{"formula": "YTiF6", "sg": "Fm-3m", "xc": "r2SCAN-L", "density of states within about 0.2 eV of the Fermi level [states/eV per atom]": 0.936, "spin polarisation near the Fermi level [%]": 100, "largest spin moment on one atom [μB]": 0.895}
{"formula": "Mg3Sn3Se2Te4", "sg": "#12", "case": "uniaxially strained by +1% along [001]", "xc": "revTPSS", "remark": "doubtful: the gap is so narrow that the bands may be crossed or inverted", "calculated smallest direct gap [eV]": 0.512}